Computed values

crystal, space group, case, functional, remark, result
GaN, -, "gold-on-gallium substitution, charge 0, spin 1, about Cs symmetry, nucleus: N with 3 Ga at 1.88 to 1.93 Å and 1 Au at 2.12 Å, 2.12 Å from the atom with the most spin, mean of 2 alike", PBEsol on HSE06 geometries, the ground state is unsure, isotropic ¹⁴N hyperfine coupling a 2.58 MHz; axial ¹⁴N hyperfine coupling b (A∥ = a + 2b) 2.78 MHz; quadrupole coupling eQVzz/h of ¹⁴N 0.76 MHz; net spin on the atom (in its Voronoi cell) 0.162 electrons
AlN, -, "yttrium-on-aluminum substitution next to a zirconium-on-aluminum substitution, charge 0, spin 1/2, about Cs symmetry, nucleus: N with 2 Al at 1.82 Å, 1 Zr at 2.14 Å and 1 Y at 2.17 Å, 2.14 Å from the atom with the most spin", HSE06, -, isotropic ¹⁴N hyperfine coupling a -2.42 MHz; axial ¹⁴N hyperfine coupling b (A∥ = a + 2b) 2.27 MHz; quadrupole coupling eQVzz/h of ¹⁴N -1.22 MHz; field-gradient asymmetry η 0.56; net spin on the atom (in its Voronoi cell) 0.070 electrons; net s spin on the atom (in its PAW sphere) -0.001 electrons
BN, F-43m, "boron-site vacancy next to a hydrogen interstitial, charge +1, spin 3/2, about C3v symmetry, nucleus: N with 4 B at 1.56 to 1.57 Å, 2.41 Å from the atom with the most spin, mean of 6 alike", HSE06, a state with opposed spins is lower; not HSE06's ground state, isotropic ¹⁴N hyperfine coupling a 2.46 MHz; axial ¹⁴N hyperfine coupling b (A∥ = a + 2b) 1.17 MHz; quadrupole coupling eQVzz/h of ¹⁴N 0.45 MHz; field-gradient asymmetry η 0.05; net spin on the atom (in its Voronoi cell) 0.054 electrons; net s spin on the atom (in its PAW sphere) 0.003 electrons
beta-Si3N4, -, "iridium interstitial, charge +2, spin 1/2, about Ci symmetry, nucleus: N with 3 Si at 1.78 to 1.81 Å and 1 Ir at 2.26 Å, 2.26 Å from the atom with the most spin, mean of 2 alike", r2SCAN on HSE06 geometries, in a test radical the isotropic part was over 25% off the all-electron value, isotropic ¹⁴N hyperfine coupling a 1.89 MHz; axial ¹⁴N hyperfine coupling b (A∥ = a + 2b) 0.31 MHz
Si2N2O, Cmc21, "boron-on-silicon substitution next to antisite oxygen on the nitrogen sublattice, charge -1, spin 1/2, about C1 symmetry, nucleus: N with 1 B at 1.54 Å and 2 Si at 1.70 to 1.71 Å, 1.54 Å from the atom with the most spin", HSE06, this charge is never the stable one, isotropic ¹⁴N hyperfine coupling a 13.2 MHz; axial ¹⁴N hyperfine coupling b (A∥ = a + 2b) 2.52 MHz; quadrupole coupling eQVzz/h of ¹⁴N -2.09 MHz; field-gradient asymmetry η 0.31; net spin on the atom (in its Voronoi cell) 0.060 electrons; net s spin on the atom (in its PAW sphere) 0.004 electrons